Computed values

GFN1-xTB (tight binding) run on hexagonal-diamond Ge (space group P63/mmc), +1.5% biaxial strain in the (0001) plane, other dimensions held finished: ΔE vs. the undeformed cell = 5.515 meV per atom, mean biaxial stress (tension positive) = 2.320 GPa
PET-OMAD-S+D3(BJ) (machine-learned potential) run on Zr2PbBaO6 (space group No. 38), -3% biaxial strain in the (100) plane, other dimensions held finished: ΔE vs. the undeformed cell = 32.72 meV per atom, mean biaxial stress (tension positive) = -13.35 GPa
PET-OMat-S (machine-learned potential) run on CdHgS2 (space group P3m1), -2% uniaxial strain along [11-20] finished: ΔE vs. the undeformed cell = 1.522 meV per atom, uniaxial stress (+ tensile, − compressive) = -0.932 GPa
DFT-LDA run on Al2NP (space group No. 160), +1% uniaxial strain along [11-20] finished: ΔE vs. the undeformed cell = 0.501 meV per atom, uniaxial stress (+ tensile, − compressive) = 1.239 GPa
DFT-LDA run on tetradymite-type Sb2SeTe2, +2% biaxial strain in the (0001) plane, other dimensions held finished: ΔE vs. the undeformed cell = 7.875 meV per atom, mean biaxial stress (tension positive) = 2.073 GPa
GGA-PBEsol run on hexagonal indium nitride, -1.5% biaxial strain in the (11-20) plane finished: ΔE vs. the undeformed cell = 4.812 meV per atom, mean biaxial stress (tension positive) = -3.172 GPa
rigid-ion Morse (force field) run on SnGeO4 (space group No. 31), +1.5% uniaxial strain along [100] finished: ΔE vs. the undeformed cell = 2.582 meV per atom, uniaxial stress (+ tensile, − compressive) = 5.149 GPa
Stillinger-Weber (force field) run on Hg2SeS (space group No. 115), -3.6% biaxial strain in the (100) plane, other dimensions held finished: ΔE vs. the undeformed cell = 30.71 meV per atom, mean biaxial stress (tension positive) = -5.441 GPa
PET-OMAD-S (machine-learned potential) run on Al4PSbAs2 (space group No. 82), +2.4% biaxial strain in the (001) plane finished: ΔE vs. the undeformed cell = 8.009 meV per atom, mean biaxial stress (tension positive) = 2.202 GPa
GGA-PBEsol run on Al2GaN3 (space group No. 156), +1.5% biaxial strain in the (10-10) plane, other dimensions held finished: ΔE vs. the undeformed cell = 7.012 meV per atom, mean biaxial stress (tension positive) = 6.904 GPa
GGA-PBE run on PZT 50/50 (space group No. 107), +2% uniaxial strain along [100] finished: ΔE vs. the undeformed cell = 2.501 meV per atom, uniaxial stress (+ tensile, − compressive) = 2.974 GPa
rigid-ion Morse (force field) run on TiZrBa2O6 (space group No. 123), +2.4% biaxial strain in the (001) plane, other dimensions held finished: ΔE vs. the undeformed cell = 18.39 meV per atom, mean biaxial stress (tension positive) = 8.324 GPa
PBE+D3(BJ) run on α-quartz SiO2 (space group P3121), -1% biaxial strain in the (0001) plane finished: ΔE vs. the undeformed cell = 0.848 meV per atom, mean biaxial stress (tension positive) = -0.941 GPa
Buckingham (force field) run on rutile (titanium dioxide), +2.25% biaxial strain in the (001) plane, other dimensions held finished: ΔE vs. the undeformed cell = 16.36 meV per atom, mean biaxial stress (tension positive) = 10.83 GPa
CHGNet 0.3.0+D3(BJ) (machine-learned potential) run on W3MoS8 (space group P-6m2), +2.25% biaxial strain in the (0001) plane, other dimensions held finished: ΔE vs. the undeformed cell = 13.28 meV per atom, mean biaxial stress (tension positive) = 5.214 GPa
MACE-MPA-0+D3(BJ) (machine-learned potential) run on Mg2AsCl (space group No. 156), -1.2% biaxial strain in the (0001) plane finished: ΔE vs. the undeformed cell = 2.204 meV per atom, mean biaxial stress (tension positive) = -1.321 GPa